According to DFT-r2SCAN, Si: silicon with 1 Cu and 1 Li added, in charge state +1, structure 55c2ae has an energy change from the start of -1.24 eV.

At the PBEsol level, HfO2: the (−111) surface of monoclinic HfO2 with 1 N, 1 O and 2 H added, structure 43c9a4 shows an energy change from the start of -4.85 eV.